DFT results

Formula & Case & Method & Remark & Result \\
\hline
elementary step *SiH$_{3}$N(C(CH$_{3}$)(NCH(CH$_{3}$)$_{2}$))(CH(CH$_{3}$)$_{2}$) → *SiH$_{2}$N(C(CH$_{3}$)(NCH(CH$_{3}$)$_{2}$))(CH(CH$_{3}$)$_{2}$) + *H on the Co/Si termination of CoSi$_{2}$(110) & - & harmonic transition-state theory on RPBE//rev-vdW-DF2 & it probably has a faster way to split & log10 k$_{b}$ (s⁻¹ per site, unit coverages) at 300 °C 0.1; log10 of the reactive sticking coefficient at 300 °C -21.1 \\
ligand-loss step in which adsorbed Ru(CH$_{3}$C(O)CHC(CH$_{2}$)O)(acac)2 sheds its CH$_{3}$C(O)CHC(CH$_{2}$)O ligand, which stays adsorbed, leaving Ru(acac)2*, on Ru(10$\bar{1}$1) & acac: acetylacetonate & harmonic transition-state theory on r2SCAN+rVV10//rev-vdW-DF2 & the same calculation in rev-vdW-DF2 missed its lab check on barriers & log10 k$_{b}$ (s⁻¹ per site, unit coverages) at 300 °C -2.8 \\
the reaction SiH3CH3* → SiH2CH3* + H* on Ni/Si-terminated NiSi(111) precovered with 8.6 CO per nm² & 1.16 nm² cell & harmonic transition-state theory on r2SCAN+rVV10//rev-vdW-DF2 & the same calculation in rev-vdW-DF2 missed its lab check on clean surfaces' barriers; the surface itself rearranges; the layer rearranges into a higher form than its reference, and a lower one may exist & log10 k$_{b}$ (s⁻¹ per site, unit coverages) at 300 °C 3.8 \\
reaction SiH$_{3}$CH$_{3}$* → CH$_{3}$* + SiH$_{3}$* on Ru/Si-terminated CsCl-type RuSi(110) precovered with 14.4 Si per nm² & 0.97 nm² of surface per periodic cell & harmonic transition-state theory on optB88-vdW//rev-vdW-DF2 & the same calculation in rev-vdW-DF2 missed its lab check on clean surfaces' barriers; the surface itself rearranges; the layer rearranges into a higher form than its reference, and a lower one may exist & log10 k$_{b}$ (s⁻¹ per site, unit coverages) at 300 °C -10.8 \\
Ir(C$_{2}$H$_{4}$)$_{2}$–acac bond cleavage in Ir(C$_{2}$H$_{4}$)$_{2}$(acac)*, leaving Ir(C$_{2}$H$_{4}$)$_{2}$* and acac*, on Ir(100) & acac: acetylacetonate & harmonic transition-state theory on RPBE//rev-vdW-DF2 & a bond is so stretched that an adsorbate may be little more than its pieces; it probably has a faster way to split; DFT didn't follow the whole path & log10 k$_{b}$ (s⁻¹ per site, unit coverages) at 300 °C -0.7 \\
RhCl(PF3)2* + Si* → Rh(PF3)2* + SiCl* on Rh(211) & - & harmonic transition-state theory on optB88-vdW//rev-vdW-DF2 & the same calculation in rev-vdW-DF2 missed its lab check on barriers; a lower path, on which other bonds change too, may exist; the barrier may be far too high, as the path may not begin at the reactant's lowest pose & log10 k$_{b}$ (s⁻¹ per site, unit coverages) at 300 °C -2.6 \\
surface step H$_{2}$* → 2 H* over mixed Al/Ir-terminated IrAl(110) carrying 8.8 Cl per nm² & 1.02 nm² of surface per periodic cell & harmonic transition-state theory on r2SCAN+rVV10//rev-vdW-DF2 & the same calculation in rev-vdW-DF2 missed its lab check on clean surfaces' barriers; the surface itself rearranges; the barrier may be too low, as DFT didn't follow the whole path & log10 k$_{b}$ (s⁻¹ per site, unit coverages) at 300 °C -3.4 \\
the reaction HCOOH* → COOH* + H* on Mo(321) precovered with 10.8 F per nm² & 1.11 nm² cell & harmonic transition-state theory on RPBE//rev-vdW-DF2 & the layer rearranges into a higher form than its reference, and a lower one may exist & log10 k$_{b}$ (s⁻¹ per site, unit coverages) at 300 °C 7.2 \\